{"formula": "rhombohedral GeLiNaO6Te", "sg": "R3, no. 146", "case": "under biaxial strain of +2% in the (0001) plane", "xc": "G0W0+BSE", "electron–hole binding energy of the lowest direct excitonic state [eV]": 1.170, "optical gap (lowest bright exciton) [eV]": 5.251, "RI at 589 nm (incl. excitons)": 1.822}
{"formula": "beta-tin monoselenide", "sg": "Cmcm, no. 63", "case": "+2% axial strain in the [001] direction", "xc": "r2SCAN+rVV10", "maximum first-shell bond length around selenium [Å]": 3.023, "avg. transverse strain εT [%]": -0.519}
{"formula": "trigonal CeMgP2Pd2", "sg": "P-3m1, no. 164", "case": "in the unit cell of MgCeNi2P2", "xc": "DFT (PBEsol)", "remark": "doubtful: the gap is so narrow that the bands may be crossed or inverted", "calculated energy gap [eV]": 0.1}
{"formula": "trigonal Al2O6W", "sg": "P-31m, no. 162", "xc": "PET-OMat-S+D3(BJ) (machine-learned potential)", "remark": "without LO-TO splitting", "highest phonon wavenumber at q = 0 (without LO–TO splitting) [cm-1]": 848}
{"formula": "MoNi5Si6", "sg": "P4mm", "xc": "PET-OMat-S (machine-learned potential)", "Hill shear modulus [GPa]": 73.59, "VRH-averaged elastic modulus E [GPa]": 194.1, "Poisson's ratio (Hill)": 0.319}
{"formula": "orthorhombic C2H4S2", "sg": "Pna21, no. 33", "case": "[010], [100] shear strain component = +0.75%", "xc": "rVV10", "shear stress [GPa]": 0.020}
{"formula": "rhombohedral GeMg3O7Zn3", "sg": "R3m, no. 160", "xc": "SevenNet-0 (machine-learned potential)", "E_form [eV/atom]": -1.9}
{"formula": "tetragonal Ga2Se2Te", "sg": "I41md, no. 109", "case": "under biaxial strain of +1.5% in the (001) plane", "xc": "r2SCAN+D3(BJ)", "remark": "doubtful", "harmonic mean of the directional hole effective masses [m_e]": 0.544}